Crystal & Space group & Case & Theory & Result \\
\hline
beta-CoSO$_4$ & - & - & r²SCANh & calculated band-gap energy 3.82 eV \\
AlGe3MoN5 & P1 & - & r2SCAN & mean atomic volume 12.3 Å^3/atom \\
TaPtCu(101) surface & Imm2, orthorhombic & - & r2SCAN & surface energy 2.32 J/m2 \\
CaFeGe & P4/nmm, tetragonal & double counting: fixed, bands: r2scan, kelvin: 600 & r²SCAN+DMFT at 600 K with a fixed double counting & smaller of the magnetic-ion shares of the valence and conduction band edge states in DMFT, taken as 0 when no gap exists or a wide band sets it 0.00 % \\
Mg$_2$NiP$_2$ & Immm, orthorhombic & - & r²SCAN+rVV10 & theoretical density 3.42 g/cm³; energy above the convex hull of competing phases 86 meV/atom; cohesive energy of the solid 3.76 eV/atom; electronic DOS g(E$_F$) 0.17 per eV per atom \\
ReMnGe$_2$ & C2/m, monoclinic & - & r2SCAN & mean atomic volume 15.5 Å^3/atom \\
Ta2Fe3Ge & P63/mmc & double counting: fixed, bands: pbesol, kelvin: 600 & PBEsol+DMFT at 600 K with a fixed double counting, paramagnetic & DMFT bandgap E$_g$ in the PM phase 0.0 eV; DMFT mass enhancement 1/Z 2.49; DMFT electronic specific heat coefficient per formula unit 72.7 mJ/(mol K²); maximum persistent local magnetic moment along one axis in the paramagnetic state (DMFT) 1.03 Bohr magnetons; largest DMFT instantaneous on-site magnetic moment (z component) 2.00 Bohr magnetons \\
Zn$_3$O$_2$(CO$_3$) & C2, monoclinic & - & r²SCAN+rVV10 & total magnetic moment per atom 0.00 μB/atom \\